Compound  Space group  System  Theory  Remark  Result
ordered In0.2Ga0.8P  R3m  at 1.5 GPa  SCAN  doubtful  mean electron mass 0.21 electron masses
SrMgMnF6  P-31c  -  DFT-r2SCAN  -  largest spin moment on one atom 4.620 μB
Hf2Zr2SnS10  P-3m1  -0.75% biaxial strain in the (0001) plane  PET-OMAD-S+D3(BJ) (machine-learned potential)  -  volume 20.3 Å³ per atom
TiGeSi  P2  -  r²SCAN+rVV10  -  density of states within about 0.4 eV of the Fermi level 0.340 states/eV per atom
TaReS4  P-3m1  at 6 GPa  DFT (LDA)  -  density of states within about 0.4 eV of the Fermi level 0.701 states/eV per atom
ordered W0.5Mo0.5Se1.5Te0.5  -  nanosheet  HSE06@PBE  doubtful  electron affinity 3.68 eV
LaOBiS2  -  nanosheet, +3% biaxial strain in its plane  DFT-PBEsol  -  electron affinity 4.60 eV
TaNbO5  Pmn21  +3% biaxial strain in the (001) plane, other dimensions held  DFT (LDA)  -  theoretical band gap 2.11 eV